At the PBE level, the (100) face of orthorhombic Ga2AlSb3 (space group Imm2) (6.6 Å film) shows a surface energy σ of 0.51 J m-2.